Calculations on V_O near the a-SiO2/a-InGaZnO4 interface, model 2 (5.7 Å from interface 2 on the amorphous SiO2 side) with HISS (remark: one site in one model; a metastable level in HSE06; a lower state of another sort isn't counted; the same calculation in HSE06 missed its lab check) yield a transition level above valence band of amorphous InGaZnO4 (+2/+1) of 3.35 eV.